First-principles data

| Crystal | Symmetry | System | Theory | Remark | Result |
|---|---|---|---|---|---|
| atomic I adsorbed on Si-terminated Mo3Si(110) precovered with 3.7 N(CH3)2 per nm² | - | 1.35 nm² cell | r2SCAN+rVV10//rev-vdW-DF2 | the same calculation in rev-vdW-DF2 missed its lab check on clean surfaces; the search may have missed a lower arrangement of the layer | adsorbate binding energy (negative = attractive) -2.53 eV; ΔΔE_ads vs. clean surface (positive = weaker binding) 0.02 eV |
| elemental silicon | Fd3̄m, No. 227 | periodically ordered alloy containing 1 S_Si per 16 Si lattice sites, Si₁₅S (R3m), uncharged cell, stretched in the [111] direction with all other strains free to relax | DFT-r2SCAN | the cell distorts with no load, and only one orientation of that was followed; a metastable form, as the cell has a lower one with no load | strain energy at 1% tensile strain 1.0 meV/atom; strain energy at 2.5% tensile strain 6.0 meV/atom; strain energy at 5% tensile strain 23.3 meV/atom; strain energy at 7.5% tensile strain 50.8 meV/atom |
| alpha-aluminum(III) oxide | R3̄c, No. 167 | C_Al–V_Al complex, C3 geometry, q = +3 | PBEsol at r2SCAN's lattice | the ground state's spin is unsure | average distance between the defect C atom and 3 neighboring O atoms 1.293 Å |
| α-cristobalite SiO₂(101) slab terminated by 4.9 single Si–OH groups per nm² of surface | - | etch step (*CH2)SiF3 + HF(g) + H2O(g) → *CH3 + H2O(g) + SiF4(g) (HF breaking the last Si-C back bond, with H2O as the proton's relay), 1.63 nm² surface cell | r2SCAN+rVV10 | - | highest occupied energy level of the slab relative to vacuum after the reaction step and removal of any gaseous product -7.99 eV; position of the slab's lowest empty electronic level after the step and loss of any gaseous product (vacuum level set to zero) -1.36 eV; outward surface dipole change per cell from before to after the step, with any gas-phase product removed 0.23 e Å |
| a shorted capacitor of polar (Pca21) Hf0.5Zr0.5O2 (001) between Ti(0001) electrodes | - | 8 cation planes thick, ordered alloy, hcp Ti strained to fit the film, abrupt single-domain model, polarization counted from cubic fluorite | LDA on r2SCAN+rVV10 geometries | the same calculation in r2SCAN+rVV10 missed its lab check; includes any change in the interface's bonding | n-type SBH difference between polarization states (away from minus toward the electrode) 0.45 eV |
| amorphous InZnO_x (In/Zn = 1/2) | - | Zn atom (bonded to 4 O; 2.97 Å from the defect) at interstitial H (charge +1; as a hydroxyl; nearest metals Zn at 2.5 Å, Zn at 2.6 Å, Zn at 2.6 Å, Zn at 2.7 Å and Zn at 2.9 Å) | HSE06 on r2SCAN geometries | such values missed their lab check; a learned potential made the glass | ⁶⁷Zn C_Q 16.8 MHz |
| heavily doped Ge (Fd-3m) with Mn substituting for 1.56% of the host atoms (6.8×10²⁰ cm⁻³) | - | periodically repeated neutral dopants, lattice constants fixed at the undoped r2SCAN values, no SOC, L-point conduction band edge | DFT-r2SCAN | not checked against measurements; its carriers are neither clearly free nor bound; the valence band edge is ill-defined | computed mean energy of the in-gap dopant band (majority spin, VBM = 0) 0.18 eV; computed low-energy edge of the spin-majority impurity band (IB) in the forbidden gap, measured from the VB top 0.00 eV; computed top of the spin-up (majority) in-gap impurity band, referenced to the valence band top 0.45 eV; fractional occupation of the majority-spin impurity band in the band gap 0.0 %; Mn contribution to the majority-spin impurity band in the band gap 16 %; weight of the majority-spin in-gap impurity band on the neighbors of Mn 23 % |
| amorphous Si3N4 with 4.3 F and 4.3 NH per nm² | - | surface N atom (bonded to H and Si, and to C of the adsorbate; 0.2 Å below the adsorbate-free surface's top heavy atom) beside reacted CO (inserted into a surface Si-N bond), coverage 0.86 per nm² | r2SCAN+rVV10 | one small patch, and a learned potential made the glass; the surface is metastable, as it has a lower form; other products may be lower | N-H bond distance 1.01 Å; N-Si bond distance 1.74 Å; distance from surface N to the bonded C atom of the adsorbate 1.38 Å |
| missing O atom with Cl added, near the boundary of amorphous HfO₂ on amorphous Al₂O₃ | - | 0.1 Å into the a-Al₂O₃ from interface 1 | DFT-HSE06 | one site in one model; its depth differs with its charge; this method missed its lab check | isotropic 17O hyperfine splitting constant of the atom bearing the most spin density, in the +2 charge state -52.3 MHz |
| wurtzite GaN | P63mc | B on Ga's site next to Cd on Ga's site, charge 0, spin 1/2, about C1 symmetry, nucleus: Ga with 4 N at 1.94 to 2.00 Å, 3.28 Å from the atom with the most spin | DD-PBE0 on HSE06 geometries | the isotropic part lacks core polarization | ⁶⁹Ga isotropic hyperfine coupling -13.3 MHz; ⁶⁹Ga anisotropic hyperfine parameter b (A∥ = a + 2b) 0.48 MHz |
| amorphous GaZnO_x (Ga/Zn = 5/1) | - | O atom (bonded to 2 Ga and 1 Zn; 2.56 Å from the defect) at an O vacancy holding one H (charge -1; as H on metal; the missing O was bonded to 3 Ga; nearest metals Ga at 1.9 Å, Ga at 2.0 Å, Ga at 2.5 Å, Ga at 2.9 Å and Zn at 3.0 Å) | HSE06 on r2SCAN geometries | such values missed their lab check; a learned potential made the glass; metals trap two of the electrons; includes a lasting rearrangement of the glass | ¹⁷O quadrupole coupling constant (C_Q) 4.06 MHz |
| orthorhombic Sb2Se3 | Pnma | Cl on Se's site, on the 4c site with 3 Sb neighbours at a mean 2.76 Å | r2SCAN+rVV10 with HSE06 band edges | a lower state may be missing; this method missed its lab check | upper limit of the stable charge-state range 1 e; lowest stable charge state q -1 e |